CdTe, vanadium atom occupying a cadmium lattice site
functional: DD-RSH-CAM
distance from the V atom to its nearest neighbour, Te (charge +1): 2.70 Å
displacement of the V atom from the lattice site (charge +1): 0.06 Å
distance from the V atom to its nearest neighbour, Te (charge 0): 2.79 Å
displacement of the V atom from the lattice site (charge 0): 0.12 Å